V$_{5}$O$_{4}$S in P6$_{3}$/mmc
functional: r²SCAN
volume per atom: 10.8 Å^3/atom

Zn$_{2}$Ni$_{11}$O$_{13}$ in Immm
functional: Boltzmann equation in r2SCAN+U
remark: without scattering by spins
orientation-averaged phonon thermal conductivity at T = 300 K from r²SCAN+U Boltzmann transport calculations: 23.34 W/(m K)
κ$_{l}$,avg at T = 300 K and grain size d = 20 nm from r²SCAN+U: 6.8 W/(m K)

Cs2CuSbCl6 in Fm-3m, temperature: 300, bands: hse06, carriers: electrons, doping: 19
functional: perturbation theory (r2SCAN+U)
high-frequency dielectric constant ε$_{∞}$ used in the AMSET calculation: 4.7

α-Fe$_{2}$O$_{3}$ in R$\bar{3}$c, gap: own, wavelength: 193, thickness: 500
functional: r2SCAN+U with independent particles and r2SCAN+U's gap, where absorption reaches 1 per μm
remark: by direct transitions alone, 0.04 eV above the indirect gap
photon energy at α = 1 × 10⁴ cm⁻¹: 2.48 eV

LaAuO$_{2}$ in P2/c
functional: TASK
excess of the minimum direct energy gap over E$_{g}$ (DFT, TASK functional): 0.00 eV

Mo5As4Se in P-6m2
functional: r²SCAN
calculated bandgap: 0.00 eV

cubic CdSe in F$\bar{4}$3m, carriers: holes
functional: PBEsol, with HSE06's band energies
hole mobility along the highest-mobility axis (full matrix elements): 52 cm2/V·s
p-type weighted mobility μ$_{p}$(m$_{d}$*/m$_{0}$)^(3/2): 62 cm2/V·s
hole transport relaxation time τ$_{h}$: 23 fs
absolute value of the Seebeck coefficient S at p = 10¹⁸ cm⁻³ (p-type, same model): 480 μV/K
acoustic-phonon share of the inverse hole mobility 1/μ$_{h}$ (nearest 5%): 10 %
hole DOS effective mass from the HSE06 band structure: 1.11 m_e

IrGe in Pnma
functional: Meep, on r2SCAN
contrast for dense lines and spaces on the mask: 96.0 %
mask-induced best-focus difference between two pitches: 5.4 nm

Be$_{2}$Al in P6$_{3}$/mmc
functional: r²SCAN
total magnetic moment per atom: 0.00 μB per atom

La$_{2}$W$_{3}$O$_{12}$ in Ia$\bar{3}$d
functional: r2SCAN0, of the electrons alone, at long wavelengths
refractive index: 1.594
linear birefringence: 0.000

InSiS3 in P-31m
functional: r2SCAN+rVV10
E$_{form}$: -0.73 eV per atom

Li5Ag4Sb3 in P3m1
functional: r²SCAN
density ρ: 6.22 g cm⁻³
formation energy with respect to competing phases: 22 meV/atom
atomisation energy per atom: 2.65 eV per atom
N(E$_{F}$): 0.02 per eV per atom

Pu2C3-type La$_{2}$C$_{3}$
functional: r²SCAN
density ρ: 6.04 g cm⁻³
formation energy with respect to competing phases: 14 meV/atom
atomisation energy per atom: 6.44 eV per atom
N(E$_{F}$): 0.46 per eV per atom
lab value: density 6.079 g/cm³ (X-ray density)

(SF3)(BF4) in R3, (10-17) surface
functional: r2SCAN+rVV10
surface formation energy: 0.12 J m-2

3R-MoS$_{2}$ in R3m, carriers: holes
functional: a thermal average over PBEsol's bands (fitted to HSE06's)
conductivity effective mass of holes from the HSE06 band structure: 0.618 m_e

RbScS$_{2}$ in R$\bar{3}$m
functional: HSE
calculated direct band gap: 3.67 eV
calculated E$_{g}$^SOC: 2.78 eV
density ρ: 3.32 g cm⁻³
formation energy with respect to competing phases: -36 meV/atom